Ru(0001), with a full layer of H in fcc hollows, recoil ejection of Ru from the surface, kick along the outward normal to Ru, 9 Ru-Ru and 3 Ru-H bonds to the surface, 1.04 Å below the highest atom, 1.01 nm² cell at 0 K, one trajectory at 8.639 eV recoil by r2SCAN molecular dynamics → force pulling the Ru back (at 139.39 fs) 0.91 eV/Å, force pulling the Ru back (at 185.59 fs) 0.29 eV/Å